Relaxed structures from a DFT study of a regular O atom near the interface of amorphous SiO2 on rutile SnO2(101)

They can include metastable forms and reference structures, such as a clean host or a free molecule. Learned potentials proposed many of the starting structures, and made any amorphous part.

A reaction's end (HO180Si40Sn50, charge +1), relaxed in HSE06:
271
Lattice="12.4198 0 0 1.6496 10.9909 0 0 0 26.076" pbc="T T T"
O 2.277 5.245 0.04
O 5.003 1.402 0.275
O 7.283 2.306 0.279
O 8.559 7.938 0.364
O 6 6.489 0.468
O 2.186 0.203 0.595
O 10.816 8.798 0.73
Sn 0.308 1.314 0.762
O 13.878 10.319 0.843
Sn 1.167 6.445 1.088
Sn 6.643 8.199 1.187
Sn 6.744 0.489 1.277
Sn 3.242 1.75 1.331
Sn 8.513 3.714 1.319
Sn 5.093 5.03 1.317
Sn 10.153 6.894 1.263
Sn 3.239 9.394 1.263
Sn 11.972 10.373 1.359
O 10.903 1.263 1.876
O 3.83 3.526 2.076
O 6.686 4.119 2.145
O 8.981 5.522 2.106
O 11.873 6.322 2.062
O 2.024 7.902 2.07
O 4.839 8.568 2.125
O 7.282 10.002 2.1
O 10.136 10.86 2.171
O 1.32 1.994 2.325
O 1.588 5.211 2.95
O 6.22 1.383 3.043
O 8.686 2.743 3.031
O 4.399 5.84 3.049
O 3.497 0.764 3.113
O 11.404 3.666 3.078
O 6.919 7.334 3.096
O 9.704 7.913 3.064
O 12.199 9.455 3.132
O 2.731 10.137 3.201
Sn 10.52 2.089 3.813
Sn 6.846 3.152 3.938
Sn 3.223 4.349 3.864
Sn 12.187 5.292 3.861
Sn 5.065 7.606 3.922
Sn 1.523 8.68 3.944
Sn 10.324 9.735 3.922
Sn 6.784 10.846 3.928
Sn 1.633 0.958 4.01
Sn 8.579 6.474 3.953
O 9.336 0.557 4.703
O 12.131 1.185 4.737
O 4.965 3.458 4.715
O 7.453 4.955 4.75
O 10.303 5.69 4.743
O 12.776 7.153 4.703
O 3.19 7.812 4.742
O 8.471 10.003 4.747
O 2.182 2.81 4.771
O 5.629 9.385 4.783
O 4.642 0.709 5.747
O 7.084 2.24 5.734
O 9.932 2.893 5.676
O 12.423 4.469 5.739
O 2.815 5.138 5.725
O 5.284 6.662 5.738
O 10.575 8.824 5.745
O 1.83 0.08 5.826
O 8.094 7.3 5.77
O 13.435 9.478 5.77
Sn 8.815 1.393 6.499
Sn 5.195 2.532 6.544
Sn 10.536 4.682 6.494
Sn 12.273 7.957 6.523
Sn 12.352 0.303 6.58
Sn 1.679 3.643 6.574
Sn 6.946 5.796 6.567
Sn 3.415 6.923 6.564
Sn 8.712 9.077 6.583
Sn 5.166 10.208 6.623
O 8.66 4.954 7.335
O 10.482 0.547 7.385
O 0.54 2.11 7.392
O 3.353 2.799 7.431
O 5.799 4.32 7.407
O 11.149 6.473 7.393
O 1.542 7.166 7.398
O 3.997 8.707 7.424
O 6.859 9.361 7.432
O 9.32 10.88 7.358
O 5.448 1.563 8.338
O 8.3 2.201 8.349
O 10.767 3.736 8.305
O 2.989 0.046 8.424
O 1.169 4.471 8.383
O 3.638 6.003 8.385
O 6.49 6.654 8.385
O 8.977 8.175 8.422
O 11.807 8.808 8.383
O 1.828 10.399 8.432
Sn 8.911 4.002 9.097
Sn 7.127 0.697 9.155
Sn 3.615 1.862 9.237
Sn 12.471 2.939 9.186
Sn 5.31 5.204 9.228
Sn 1.787 6.276 9.222
Sn 10.682 7.318 9.184
Sn 12.36 10.613 9.194
Sn 7.085 8.422 9.253
Sn 3.512 9.528 9.268
O 11.298 1.414 10.041
O 7.07 4.402 9.978
O 9.573 5.78 9.97
O 10.497 10.874 10.049
O 1.743 2.154 10.107
O 4.327 3.626 10.143
O 2.332 8.071 10.119
O 5.21 8.682 10.069
O 7.741 10.184 10.079
O 12.363 6.556 10.152
O 3.785 0.796 10.941
O 6.506 1.605 10.875
O 9.083 3.153 10.949
O 11.838 3.826 10.887
O 2.073 5.208 10.927
O 4.816 6.074 11.018
O 7.379 7.439 11.045
O 12.568 9.687 11.049
O 10.136 8.108 11.093
O 2.953 10.376 11.124
Sn 7.139 3.31 11.645
Sn 9.04 6.542 11.721
Sn 10.703 2.308 11.755
Sn 10.712 9.903 11.844
Sn 5.428 0.024 11.882
Sn 1.979 1.126 11.881
Sn 3.732 4.529 11.923
Sn 12.676 5.443 11.853
Sn 5.461 7.843 11.965
Sn 1.783 8.938 11.969
O 12.574 1.753 12.633
O 10.742 5.742 12.718
O 6.25 9.467 12.673
O 9.051 10.814 12.676
O 9.643 0.859 12.768
O 3.228 2.782 12.791
O 5.704 4.221 12.781
O 7.981 5.25 12.773
O 3.516 8.077 12.778
O 1.259 7.039 12.867
O 1.024 4.186 13.178
O 7.774 2.576 13.32
Si 8.142 1.053 13.501
O 5.255 1.21 13.477
O 10.965 3.412 13.505
Si 6.554 5.365 13.635
O 3.408 5.514 13.592
O 5.968 6.82 13.598
O 2.617 0.607 13.684
Si 2.736 6.938 13.708
O 11.01 9.245 13.657
Si 12.552 3 13.751
O 13.611 9.605 13.772
Si 3.798 1.69 13.941
Si 10.575 5.082 14.306
Si 12.273 9.409 14.652
O 10.07 6.578 14.904
O 7.947 0.847 15.083
O 9.408 4.226 15.094
O 12.02 4.959 15.111
O 0.387 2.349 15.168
O 6.849 4.886 15.161
O 2.707 7.431 15.234
O 3.891 2.203 15.48
O 12.128 8.11 15.644
O 12.086 10.617 15.738
Si 8.172 4.595 16.006
Si 10.837 7.289 16.14
Si 7.521 1.333 16.528
Si 12.41 2.266 16.723
Si 12.488 5.17 16.672
O 7.91 3.06 16.826
Si 2.692 6.905 16.76
O 5.973 1.257 16.885
Si 4.576 2.142 16.94
O 1.475 5.868 16.885
O 10.901 1.777 17.034
O 3.983 5.994 17.094
O 9.713 8.011 17.052
Si 10.182 0.329 17.155
O 8.457 5.593 17.206
O 11.356 6.166 17.218
O 1.044 1.222 17.288
O 5.093 3.621 17.35
O 12.523 3.734 17.385
O 8.596 0.657 17.498
H 8.222 3.136 17.741
O 2.595 8.166 17.784
O 3.553 1.529 18.034
Si 8.84 7.001 17.979
Si 4.697 4.986 18.119
O 7.508 7.829 18.263
O 12.378 10.504 18.426
Si 2.067 1.043 18.508
O 5.042 8.283 18.51
O 5.964 5.782 18.743
O 3.7 10.463 18.826
Si 3.595 8.863 18.875
Si 6.207 7.361 19.073
O 3.798 4.518 19.366
O 9.504 6.583 19.37
O 1.484 1.949 19.727
Si 12.438 10.566 20.043
O 3.224 8.465 20.387
O 12.091 0.389 20.534
O 9.491 0.358 20.614
O 12.499 9.069 20.594
O 6.389 7.583 20.652
Si 0.379 1.782 20.921
Si 9.773 6.342 20.936
Si 3.867 4.579 20.974
O 11.682 2.948 21.203
O 9.792 4.763 21.217
O 1.38 6.91 21.331
O 11.209 6.912 21.32
O 3.905 6.119 21.416
O 7.946 9.592 21.405
O 2.519 3.856 21.455
Si 2.914 7.38 21.543
Si 12.489 7.807 21.59
O 5.763 1.254 21.657
O 5.127 3.791 21.658
O 8.645 7.059 21.832
Si 7.412 8.093 21.789
Si 9.307 0.866 22.146
Si 10.447 3.582 22.084
O 9.273 2.472 22.219
O 1.218 1.744 22.31
Si 8.059 10.912 22.337
Si 5.175 2.452 22.581
O 7.954 0.221 22.712
Si 2.271 2.895 22.719
O 10.633 0.411 22.952
O 3.06 7.989 23.007
O 3.669 2.201 23.138
O 12.499 8.303 23.123
O 6.673 8.163 23.223
O 10.828 4.133 23.575
O 4.675 9.869 23.715
O 7.188 10.648 23.664
O 1.717 3.912 23.837
O 6.104 2.474 23.924
O 2.105 10.279 23.869
Si 3.267 9.165 24.085
Si 6.183 9.454 24.108
Si 11.527 0.06 24.238
O 10.291 8.448 24.423
Si 11.94 8.414 24.618
O 11.795 1.387 25.112
O 12.19 10.02 25.096
Si 10.783 4.442 25.175
Si 1.471 4.021 25.405
Si 5.856 2.586 25.512
O 10.325 5.918 25.609
O 12.723 7.416 25.604
O 3.247 8.525 25.564
O 5.119 3.971 25.739
Si 9.543 9.043 25.722
O 6.274 9.272 25.678
O 9.049 10.541 25.732
O 12.315 4.235 25.753
O 1.894 2.597 26.043
O 9.768 3.43 25.956

A reaction's end (HO180Si40Sn50, charge +1), relaxed in HSE06:
271
Lattice="12.4198 0 0 1.6496 10.9909 0 0 0 26.076" pbc="T T T"
O 2.278 5.247 0.034
O 5.003 1.403 0.275
O 7.281 2.311 0.278
O 8.558 7.939 0.364
O 6.004 6.488 0.47
O 2.188 0.205 0.595
O 10.811 8.8 0.733
Sn 0.31 1.315 0.758
O 13.881 10.322 0.845
Sn 1.166 6.451 1.074
Sn 6.643 8.201 1.183
Sn 6.745 0.494 1.275
Sn 3.243 1.754 1.327
Sn 8.512 3.718 1.317
Sn 5.092 5.031 1.314
Sn 10.154 6.893 1.258
Sn 3.241 9.395 1.259
Sn 11.972 10.375 1.35
O 10.905 1.264 1.875
O 3.832 3.528 2.077
O 6.687 4.125 2.146
O 8.983 5.525 2.108
O 11.877 6.326 2.058
O 2.025 7.903 2.066
O 4.841 8.571 2.124
O 7.282 10.007 2.099
O 10.138 10.867 2.169
O 1.321 1.997 2.323
O 1.591 5.214 2.95
O 6.222 1.388 3.045
O 8.687 2.749 3.031
O 4.403 5.843 3.049
O 3.499 0.771 3.113
O 11.405 3.67 3.078
O 6.922 7.341 3.098
O 9.708 7.916 3.064
O 12.201 9.46 3.128
O 2.736 10.139 3.201
Sn 10.521 2.091 3.807
Sn 6.848 3.159 3.937
Sn 3.224 4.354 3.861
Sn 12.189 5.296 3.856
Sn 5.067 7.611 3.919
Sn 1.525 8.684 3.937
Sn 10.326 9.739 3.916
Sn 6.786 10.852 3.925
Sn 1.634 0.962 4.005
Sn 8.582 6.48 3.951
O 9.338 0.562 4.702
O 12.133 1.192 4.735
O 4.968 3.466 4.718
O 10.306 5.696 4.744
O 12.778 7.158 4.7
O 3.193 7.817 4.741
O 8.475 10.012 4.746
O 2.185 2.815 4.77
O 7.458 4.961 4.753
O 5.632 9.391 4.782
O 4.647 0.717 5.749
O 7.088 2.249 5.737
O 9.936 2.897 5.676
O 12.426 4.476 5.739
O 2.82 5.144 5.726
O 5.289 6.67 5.739
O 10.579 8.833 5.744
O 1.832 0.089 5.824
O 8.1 7.308 5.772
O 13.438 9.483 5.767
Sn 8.817 1.399 6.496
Sn 5.2 2.541 6.545
Sn 10.537 4.686 6.492
Sn 12.277 7.962 6.517
Sn 12.353 0.31 6.573
Sn 1.681 3.649 6.569
Sn 6.952 5.805 6.568
Sn 3.42 6.929 6.561
Sn 8.716 9.088 6.58
Sn 5.167 10.216 6.618
O 8.665 4.962 7.341
O 10.484 0.554 7.382
O 0.544 2.117 7.392
O 3.358 2.809 7.43
O 5.81 4.327 7.414
O 11.152 6.478 7.391
O 1.546 7.173 7.396
O 3.999 8.716 7.423
O 6.863 9.374 7.43
O 9.323 10.891 7.363
O 5.456 1.579 8.346
O 10.771 3.747 8.311
O 2.991 0.057 8.422
O 8.31 2.211 8.353
O 1.175 4.479 8.382
O 3.648 6.012 8.386
O 6.499 6.665 8.389
O 8.98 8.187 8.423
O 11.809 8.812 8.379
O 1.828 10.406 8.426
Sn 8.914 4.01 9.103
Sn 7.135 0.717 9.16
Sn 3.616 1.873 9.233
Sn 12.476 2.95 9.182
Sn 5.323 5.213 9.232
Sn 1.797 6.284 9.218
Sn 10.684 7.324 9.178
Sn 7.088 8.442 9.248
Sn 12.36 10.616 9.185
Sn 3.509 9.541 9.262
O 11.308 1.415 10.033
O 7.083 4.413 10.001
O 9.578 5.787 9.975
O 1.745 2.164 10.109
O 4.334 3.635 10.143
O 12.368 6.561 10.146
O 2.337 8.079 10.118
O 5.21 8.7 10.062
O 7.745 10.209 10.08
O 10.505 10.888 10.051
O 3.794 0.817 10.938
O 6.538 1.634 10.898
O 11.842 3.827 10.895
O 2.079 5.207 10.922
O 9.098 3.164 10.968
O 4.826 6.081 11.02
O 7.375 7.46 11.039
O 12.57 9.693 11.04
O 10.136 8.116 11.086
O 2.952 10.391 11.123
Sn 10.719 2.289 11.747
Sn 7.165 3.329 11.681
Sn 9.026 6.563 11.711
Sn 12.687 5.452 11.84
Sn 10.718 9.91 11.842
Sn 5.435 0.05 11.883
Sn 1.988 1.139 11.883
Sn 3.741 4.533 11.919
Sn 5.452 7.875 11.953
Sn 1.782 8.949 11.968
O 12.577 1.78 12.642
O 10.744 5.757 12.719
O 6.259 9.49 12.665
O 9.061 10.844 12.664
O 9.665 0.845 12.786
O 3.21 2.8 12.801
O 5.721 4.224 12.801
O 7.965 5.278 12.781
O 3.514 8.093 12.773
O 1.265 7.042 12.859
O 0.991 4.224 13.209
O 5.279 1.274 13.449
O 7.921 2.613 13.37
Si 8.166 1.027 13.549
O 10.939 3.411 13.52
O 3.418 5.524 13.581
O 5.947 6.86 13.581
O 10.996 9.22 13.645
O 2.651 0.6 13.667
Si 6.53 5.41 13.652
Si 2.743 6.947 13.704
Si 12.546 3.015 13.777
O 13.593 9.599 13.765
Si 3.81 1.705 13.946
H 8.868 3.501 14.305
Si 10.592 5.087 14.278
Si 12.256 9.39 14.65
O 9.234 4.206 14.931
O 10.071 6.501 14.961
O 7.909 0.799 15.096
O 0.413 2.334 15.17
O 11.957 4.857 15.165
O 6.793 4.973 15.181
O 2.718 7.432 15.23
O 3.891 2.183 15.486
O 12.125 8.066 15.614
O 12.067 10.581 15.739
Si 8.014 4.49 16.108
Si 10.856 7.254 16.173
Si 7.516 1.409 16.553
Si 12.414 2.226 16.725
O 7.815 3.01 16.651
Si 12.5 5.12 16.706
Si 2.701 6.877 16.749
O 1.495 5.817 16.823
O 5.955 1.198 16.898
O 10.896 1.761 16.973
Si 4.588 2.095 16.952
Si 10.146 0.327 17.146
O 3.991 5.971 17.081
O 9.73 7.977 17.065
O 8.517 5.559 17.155
O 1.031 1.169 17.289
O 11.403 6.15 17.253
O 5.065 3.589 17.356
O 12.549 3.686 17.412
O 8.581 0.636 17.481
O 2.58 8.122 17.789
O 3.538 1.494 18.032
Si 8.832 6.959 17.966
Si 4.69 4.956 18.116
O 7.491 7.781 18.212
O 12.383 10.517 18.414
Si 2.06 1.007 18.509
O 5.029 8.25 18.499
O 5.963 5.75 18.731
O 3.686 10.426 18.832
Si 3.584 8.828 18.875
Si 6.203 7.33 19.052
O 3.778 4.527 19.367
O 9.476 6.558 19.369
O 1.479 1.921 19.724
Si 12.433 10.559 20.03
O 3.219 8.432 20.388
O 12.082 0.374 20.543
O 9.485 0.335 20.616
O 6.398 7.566 20.627
O 12.504 9.056 20.57
Si 0.375 1.765 20.921
Si 9.761 6.328 20.933
Si 3.858 4.566 20.974
O 11.685 2.936 21.207
O 9.797 4.756 21.23
O 1.367 6.894 21.34
O 11.194 6.917 21.304
O 3.894 6.099 21.443
O 7.941 9.579 21.399
O 2.511 3.836 21.45
Si 2.902 7.36 21.551
Si 12.479 7.803 21.576
O 5.751 1.239 21.657
O 5.118 3.777 21.654
O 8.638 7.046 21.836
Si 7.406 8.079 21.776
Si 9.301 0.855 22.14
Si 10.447 3.568 22.083
O 9.273 2.46 22.223
O 1.215 1.727 22.312
Si 8.056 10.899 22.33
Si 5.169 2.441 22.577
O 7.947 0.212 22.711
Si 2.266 2.88 22.717
O 10.624 0.402 22.955
O 3.045 7.982 23.011
O 3.665 2.193 23.144
O 12.485 8.311 23.109
O 6.654 8.15 23.205
O 10.83 4.118 23.578
O 4.668 9.861 23.714
O 7.189 10.631 23.661
O 1.711 3.903 23.833
O 6.101 2.469 23.921
O 2.1 10.276 23.877
Si 3.261 9.159 24.084
Si 6.177 9.441 24.097
Si 11.523 0.06 24.236
O 10.285 8.448 24.423
Si 11.935 8.416 24.606
O 11.791 1.386 25.112
O 12.187 10.019 25.1
Si 10.784 4.437 25.173
Si 1.47 4.022 25.4
Si 5.855 2.587 25.506
O 10.321 5.912 25.608
O 12.717 7.417 25.594
O 3.244 8.519 25.565
O 5.116 3.971 25.737
Si 9.541 9.045 25.722
O 6.27 9.261 25.669
O 9.048 10.543 25.733
O 12.317 4.237 25.756
O 1.895 2.599 26.043
O 9.772 3.425 25.963
